Simulation summary

According to DFT (PBEsol), W4Ti (R-3m) has a crystal density of 16.70 g/cc, a ⟨d_NN⟩ of 2.707 angstrom, a lattice parameter along the a axis of 4.442 angstrom, a cell length c of 13.68 angstrom and an average nearest-neighbor distance at the 8-coordinate Ti site of 2.740 angstrom.
According to LDA+SOC, simple cubic Bi (Pm-3m) (at 1 GPa) has a calculated electronic band gap of 0.00 eV. Experimentally, Bi (phase not stated) has a band gap of 0.8 eV (monolayer, planar honeycomb bonded to SiC(0001), topologically nontrivial gap).